niobium trialuminide in I4/mmm, Ta impurity, rich limits set by the pure elements or spontaneous vacancies, ignoring other compounds by RPBE on r²SCAN geometries (remark: the same calculation in r2SCAN missed its lab check; this route is in doubt) → Q (V_Al mechanism, equilibrium, Nb-rich, from the most stable site) 2.65 eV, Al-rich equilibrium activation enthalpy of diffusion via V_Al, with its most stable site as the zero of energy 5.43 eV
purple gold in Fm$\bar{3}$m, Zn impurity, rich limits set by the pure elements or spontaneous vacancies, ignoring other compounds by optB86b-vdW on r²SCAN geometries (remark: the same calculation in r2SCAN missed its lab check) → Q (V_Al mechanism, equilibrium, Au-rich, from the most stable site) 1.99 eV, Al-rich equilibrium activation enthalpy of diffusion via V_Al, with its most stable site as the zero of energy 2.97 eV
scandium trialuminide in Pm$\bar{3}$m, Re impurity, rich limits set by the pure elements or spontaneous vacancies, ignoring other compounds by RPBE on r²SCAN geometries (remark: the same calculation in r2SCAN missed its lab check) → Al-rich equilibrium activation enthalpy of diffusion via V_Al, with its most stable site as the zero of energy 3.54 eV, Q (V_Al mechanism, equilibrium, Sc-rich, from the most stable site) 2.96 eV
rhodium aluminide in Pm$\bar{3}$m, Ca impurity, rich limits set by the pure elements or spontaneous vacancies, ignoring other compounds by RPBE on r²SCAN geometries (remark: the same calculation in r2SCAN missed its lab check; this route is in doubt) → Q (V_Al mechanism, equilibrium, Rh-rich, from the most stable site) 1.83 eV, Al-rich equilibrium activation enthalpy of diffusion via V_Al, with its most stable site as the zero of energy 3.42 eV